## hydroxylated monoclinic ZrO2(-111), with 4.5 bridging OH per nm², carrying the product of MoCl5 → MoCl4* + Cl*, reaction MoCl4* + H2 → MoHCl3* + HCl, 1.33 nm² cell
ωB97M-V//r2SCAN+rVV10 results
remark: not checked against measurements; an unconfirmed saddle; the precursor's own reaction is doubtful; the reference surface relaxed to a lower form
ETS − EIS, with the adsorbed state as initial state (IS): 1.82 eV
transition-state energy referenced to the reactants at infinite separation: 1.68 eV

## gas-phase reaction HfCpCl3 + C6H5OH → Hf(OC6H5)Cl3 + CpH, second reactant: a molecular model of a phenolic hydroxyl; surface modeled: an oxidised carbon mask, or a resist
transition-state theory with Eckart tunneling on ωB97M-V//ωB97X-D3(BJ) results
remark: not checked against measurements
log10(k∞/cm³ molecule⁻¹ s⁻¹) at 100 °C: -26.7
log10(k∞/cm³ molecule⁻¹ s⁻¹) at 200 °C: -24.5
log10(k∞/cm³ molecule⁻¹ s⁻¹) at 300 °C: -23.1
log10(k∞/cm³ molecule⁻¹ s⁻¹) at 400 °C: -22.0

## a (111) superlattice of perovskite SrTiO3 and LaAlO3, 2 and 2 cation planes in turn, stress-free, space group P1, pseudocubic axes a ≤ b ≤ c, single domain at 0 K and fixed strain
LDA results
remark: the same calculation in r2SCAN+rVV10 missed its lab check; functionals give different space groups; the cell is polar, so this may be a frozen ferroelectric's response; omits the quantum motion that keeps real SrTiO3 non-polar
mean zero-frequency dielectric permittivity ε(0): 41.1
out-of-plane static relative permittivity: 41.5
static dielectric tensor component εaa: 40.6
static relative permittivity along the b axis: 40.6
εc(0): 42.1

## reaction Rh(EtCp)(chd)* + H* → Rh(chd)* + EtCpH* on Rh(111), EtCpH: 1-ethylcyclopentadiene, chd: 1,3-cyclohexadiene
harmonic transition-state theory on rev-vdW-DF2 results
remark: this method missed its lab check on barriers; the path may rise further; only an estimate, as no saddle converged
log10 of the forward rate constant in s⁻¹ at 200 °C, per site at unit coverages: 5.6
log10 of the forward rate constant in s⁻¹ at 300 °C, per site at unit coverages: 6.8
log10 of the forward rate constant in s⁻¹ at 400 °C, per site at unit coverages: 7.7
log10 of the reverse rate constant in s⁻¹ at 300 °C, per site at unit coverages: -4.7

## SiO₂ on Si₀.₇₅Ge₀.₂₅(001) with the in-plane lattice parameter of the Si₀.₇₅Ge₀.₂₅ fixed to that of Si, Si dangling bond (backed by two Si and one Ge, a model of the Pb1 centre) near the interface, 1.0 Å into the Si0.75Ge0.25 from interface 1, total charge -1, reaction: Si-H + H in a bond of the channel → bare Si + H2
HISS results
remark: one path at one site in one model; the bonds that change differ from those named; the reactants have a lower arrangement; the products have a lower arrangement; the same calculation in HSE06 missed its lab check
energy difference between final and initial states, E_f − Ei: 0.21 eV

## clean Cu(100) surface, reaction Hf(NEtMe)4 → C12H31HfN4* + H* (by C-H scission; Hf(NEtMe)4 = tetrakis(ethylmethylamido)hafnium), supercell area of 1.01 nm²
r2SCAN+rVV10 results
remark: crowded by its periodic images
qB(reacting Cu, TS) from Bader charge analysis: 0.17 e
qB(reacting C, TS) from Bader charge analysis: 0.31 e
qB(reacting H, TS) from Bader charge analysis: -0.17 e

## gas-phase dipolar dissociation e⁻ + Pt(C₂H₄)(CO)₃ → Pt(CO)₃⁻ + C₂H₄⁺ + e⁻
ωB97M-V//ωB97X-D3(BJ) results
remark: not checked against measurements
reaction threshold energy from thermochemistry at 0 K: 9.46 eV

## CH₃CH on the Co/Si-terminated (100) surface of CoSi
RPBE//rev-vdW-DF2 results
remark: the same calculation in rev-vdW-DF2 missed its lab check
formation energy relative to CH₄(g) and H₂(g): 2.06 eV

## diamond cubic Si (Fd-3m), interstitial Fe next to interstitial H, charge +1, spin 1, about Cs symmetry, nucleus: Si with 1 H at 1.64 Å, 4 Si at 2.36 to 2.55 Å and 1 Fe at 2.44 Å, 2.44 Å from the atom with the most spin
HSE results
remark: the isotropic part lacks core polarization
²⁹Si principal hyperfine coupling constant (smallest in magnitude): 18.7 MHz
²⁹Si A-tensor principal component of second-largest magnitude: 24.3 MHz
largest-magnitude principal value of the ²⁹Si hyperfine tensor: 29.2 MHz

## amorphous hydrogenated silicon carbonitride (a-SiCN:H) containing 39 at.% hydrogen (Si₃₆N₂₂C₂₈H₅₄ model), reaction Si-CH3 + H2O → Si-OH + CH4 of one molecule with one Si-CH3 bond, for one representative 1.87 Å Si–C bond, attacked Si coordinated by 2 N and 2 C, leaving C by 3 H and 1 Si, at 110°, 111° and 113° to the breaking bond
rev-vdW-DF2 on r2SCAN+rVV10 geometries results
remark: not checked against measurements; the glass is a bond-switching model
ΔE(free molecule + empty glass → pre-reaction complex): -0.59 eV

## SiH₂I₂ over Ru(0001) partly covered by a (2×2) O adlayer of one-quarter monolayer in hcp threefold hollows, coverage 0.99 per nm², reacted: split into SiHI (on O and Ru), H (on Ru) and I (on Ru), 1 Si-H and 1 I-Si bonds opened
vdW-DF2 results
remark: not checked against measurements; other products may be lower
adsorption energy of the reacted state relative to the gas-phase molecule (negative if exothermic): -2.21 eV

## surface reaction BH_ad → B_ad + H_ad on Mo(110) in the presence of 8.9 preadsorbed Cl per nm², A = 1.12 nm²
harmonic transition-state theory on r2SCAN+rVV10//rev-vdW-DF2 results
remark: the same calculation in rev-vdW-DF2 missed its lab check on clean surfaces' barriers; the barrier may be too high, as the path starts above the reactants' lowest state; the layer rearranges into a higher form than its reference, and a lower one may exist
log10(k1/s⁻¹), forward step, T = 200 °C: 2.4
log10(k1/s⁻¹), forward step, T = 300 °C: 4.3
log10(k1/s⁻¹), forward step, T = 400 °C: 5.5

## SiH₂I₂ on hydroxyl-covered wurtzite ZnO (101̄0) with μ1-OH, bridging OH and H₂O densities of 3.0, 3.0 and 3.0 nm⁻², respectively, molecularly adsorbed at 0.75 per nm²
RPBE-D3//r2SCAN+rVV10 results
remark: not checked against measurements; at best metastable, as a reacted form is lower in r2SCAN+rVV10
E_slab+ads − E_slab − E_ads,free: -1.03 eV

## a free-standing (110) film of 8 cation layers cut from polar orthorhombic (Pca21) HfO2, polar axis c, with 2 × (O replaced by 2 F) on each face per 36 Å² cell
one-shot HSE06 on r2SCAN+rVV10 orbitals and geometries results
remark: not checked against measurements
surface formation energy (mean of both faces, relative to the crystal and free HF and H2O at 0 K): -0.51 J/m^2
formation energy relative to bulk monoclinic P21/c and gas-phase HF and H₂O at 0 K: -72.1 meV per cation
energy of the uncleaved crystal above the bulk monoclinic phase (space group P21/c): 71.9 meV per cation
E(products) − E(reactants) per O replaced by 2 F when the clean slab reacts with HF and liberates H₂O: -2.480 eV
ionization energy shift with respect to the bare film (referenced to the bulk band edge, average of both faces): 3.49 eV

## zinc-blende SiGe (F-43m), interstitial W, an ordered alloy, in its lowest form at each charge
DD-r2SCAN results
remark: not checked against measurements
E(+/0) - E_VBM: 0.26 eV
linear pressure coefficient of ε(+1/0) − E_VBM: -15 meV/GPa
d[EC − ε(+1/0)]/dP: -2 meV/GPa

## H-covered diamond(001)-2×1, reaction H* + H* → H2(g) (recombinative desorption) at the two atoms of one dimer (C-H and C-H), 1.01 nm² cell
ωB97M-V//r2SCAN+rVV10 results
remark: not checked against measurements
energy of reaction to the separated products: 3.94 eV
ΔE(ads. products), pre-desorption reaction energy: 3.86 eV
desorption energy of the gaseous product: 0.07 eV

## gaseous Mo(CO), name: carbonylmolybdenum
PBE0-D3(BJ)//ωB97X-D3(BJ) results
E_elec(S=3) − E_elec(S=2): 0.27 eV

## ordered Hf₀.₅Zr₀.₅O₂ (No. 7), vacancy–Al defect pair (V_O–Al_Hf), polar orthorhombic phase, Hf and Zr in alternate (001) planes, charge 0, spin 1/2, on the O site with 2 Hf and 2 Zr at a mean 2.19 Å, about C1 symmetry, nucleus: O with 2 Zr at 2.04 to 2.12 Å and 1 Hf at 2.14 Å, 5.13 Å from the atom with the most spin
r2SCAN on HSE06 geometries results
¹⁷O NQCC: 1.81 MHz
Voronoi atomic spin population ρ: 0.013 electrons

## adsorbed H atoms on the Ru/Si-terminated RuSi(110) facet, CsCl prototype, A = 0.97 nm²
r2SCAN+rVV10//rev-vdW-DF2 results
remark: not checked against measurements
average formation energy per adsorbate at a coverage of 1.0 nm⁻², relative to gas-phase H₂: -0.28 eV
average formation energy per adsorbate at a coverage of 4.1 nm⁻², relative to gas-phase H₂: -0.35 eV
average formation energy per adsorbate at a coverage of 6.2 nm⁻², relative to gas-phase H₂: -0.26 eV
average formation energy per adsorbate at a coverage of 8.2 nm⁻², relative to gas-phase H₂: -0.24 eV
average formation energy per adsorbate at a coverage of 10.3 nm⁻², relative to gas-phase H₂: -0.24 eV
average formation energy per adsorbate at a coverage of 12.3 nm⁻², relative to gas-phase H₂: -0.24 eV

## reaction H₂* + F* → HF* + H* on N/Ti-terminated TiN(100)
rev-vdW-DF2 results
remark: this method missed its lab check; freeing the products takes more than this barrier; DFT didn't follow the whole path; a reactant or product has no intact minimum
activation energy relative to the separately adsorbed reactants: 1.48 eV

## reaction Pt(MeCp)(CH3)3* → Pt(MeCp)(CH2)(CH3)2* + H* on Pt(111)
rev-vdW-DF2 results
transition-state C–H bond length for the bond being broken: 1.63 angstrom
rigid-slab imaginary frequency at the first-order saddle point, given as a positive number: 944 cm^-1
net Bader charge of the adsorbate at the transition state: 0.39 e
zero-point energy correction to the forward activation energy: -0.10 eV

## missing Al atom in the fcc Al(331) surface, surface reconstruction not considered
r²SCAN results
remark: not checked against measurements
hop-rate prefactor along [1̄10] (Vineyard, harmonic approximation): 15 THz
absolute value of the imaginary vibrational frequency at the transition state, along [1̄10]: 2.6 THz

## gas-phase dissociation RuEt(CO)2 → Ru(CO)2 + C2H5
r2SCAN-D4//ωB97X-D3(BJ) results
remark: not checked against measurements
bond dissociation energy at 0 K: 2.45 eV

## N₂H₅(1+) (solvent: water), singlet, protonated at amine N; ligand, in any protonation state: hydrazine
B3LYP-D4/C-PCM with no outer waters results
maximum harmonic vibrational wavenumber: 3562 cm^-1

## polar Pca2₁ Hf₀.₅Zr₀.₅O₂ containing Gd on 6.25% of cation sites together with compensating O-site vacancies on 1.56% of O sites, biaxially strained (+1%) (001) film, single Hf₁₅Zr₁₅Gd₂O₆₃ SQS, coherent polarization reversal, O-crossing path through Pbcm (cation planes traversed)
HSE06 on r2SCAN+rVV10 geometries results
remark: 4f levels left out
calculated bandgap (at the transition state): 4.84 eV

## amorphous SiO₂ film surface with an areal OH density of 4.1/nm², pyridine adsorbed, supercell area of 1.45 nm²
r2SCAN+rVV10 results
remark: one patch of a glass that a learned potential made; the slab has a lower form
supercell dipole moment change due to adsorption, positive when the positive end points to the vacuum: 0.06 e Å
ZPVE contribution to the adsorption energy: 0.03 eV
ΔS_ads (harmonic, 250 °C, 1 bar): -164 J/(mol K)

## gas-phase reaction MoH2Cp2 → MoCp2 + H2
ωB97M(2)//PBE0-D3(BJ) results
remark: not checked against measurements
ΔrH(298 K): 135.1 kJ/mol

## PO/IrSi(011), Si-terminated, axes b < a < c
rev-vdW-DF2 results
net atoms-in-molecules (AIM) charge of the adsorbate: -0.62 e
change in work function due to adsorption of one adsorbate per 1.57 nm²: 0.14 eV
highest harmonic wavenumber of the adsorbate: 661 cm^-1

## HfN (Fm-3m), randomly placed Ti atoms on Hf sites, 12.0 per 100 lattice sites, or 24% of the Hf sites
GGA-PBEsol results
crystal density: 12.3 g/cm^3
volumetric strain with respect to the ideal crystal with an equal number of sites (error bar of at least 0.5 percentage points): -3.6 %

## penetration of atomic fluorine into the silicon-terminated (101̄2) surface of TaSi₂, 1.0 F nm⁻², initial state: lowest-energy site ≤ 2.15 Å deep, final state: lowest-energy site 2.15–4.3 Å deep
rev-vdW-DF2 + harmonic transition-state theory results
remark: not checked against measurements; a host atom moved far off its site; the saddle leads to a state with a displaced host atom
log₁₀(k/s⁻¹) at 200 °C: 0.0
log₁₀(k/s⁻¹) at 300 °C: 2.2
log₁₀(k/s⁻¹) at 400 °C: 3.8

## Li₂RhGa (No. 216), orientation-averaged, single crystal, diffuse surface scattering (p = 0)
r2SCAN + a Boltzmann size-effect model results
remark: not checked against measurements; its bulk resistivity comes from a calculation that missed its lab check
film resistivity ρ at t = 5 nm, T = 295 K: 16.9 μΩ cm
film resistivity ρ at t = 10 nm, T = 295 K: 12.6 μΩ cm
film resistivity ρ at t = 20 nm, T = 295 K: 10.3 μΩ cm
film resistivity ρ at t = 50 nm, T = 295 K: 8.94 μΩ cm

## amorphous In-Zn oxide (In:Zn = 1:2), O atom (of those within 4 Å) whose 1s level changes most at an O vacancy (charge 0)
LAK on r2SCAN geometries results
remark: such values missed their lab check; a learned potential made the glass; some sites may ionize in a larger cell; some sites aren't minima in HSE06; some sites include a lasting rearrangement of the glass
mean absolute ¹⁷O NQCC (C_Q) of 8 oxygen sites: 3.50 MHz
min abs(C_Q) of ¹⁷O over 8 sites: 1.64 MHz
maximum magnitude of the ¹⁷O quadrupolar coupling constant C_Q over 8 sites: 5.22 MHz
1σ width of the distribution of oxygen-17 quadrupolar coupling (C_Q) magnitudes over 8 sites: 1.44 MHz